| Crystal | Symmetry | Case | Functional | Result |
|---|---|---|---|---|
| Ta4Nb2Mo | Cmmm | - | r2SCAN+SOC | volume 18.1 Å^3/atom |
| FeAsSe | P2_1/c | (0 1 0)-oriented surface, 8.7 Å film | DFT (r2SCAN) | average nearest-neighbor distance 2.285 Å; film thickness t from the outermost nuclear positions 7.517 Å; minimum nearest-neighbour distance 2.228 Å |